compound; system; theory; average Bader charge per Y atom [e]
monoclinic (P21/c) Hf0.5Zr0.5O2 with Y on 3.12% of the cation sites and H on 1.56% of the anion sites; stress-free, one quasi-random Zr16Hf15YO63H cell; r²SCAN+rVV10; 2.21